First-principles data

DD-PBE0 on HSE06 geometries gives the complex formed by N at the O position and Sn at the Ga position (N_O–Sn_Ga) in InGaZnO4 [P2/m] (Ga and Zn ordered in rows, charge +1, spin 1/2, on the O site with 2 Ga and 2 Zn at a mean 2.03 Å, about C1 symmetry, nucleus: Zn with 4 O at 1.93 to 2.04 Å, 2.52 Å from the atom with the most spin) (remark: the isotropic part lacks core polarization) a ⁶⁷Zn isotropic hyperfine interaction A_iso of -18.5 MHz and a ⁶⁷Zn dipolar hyperfine coupling T (A∥ = a_iso + 2T) of 2.37 MHz.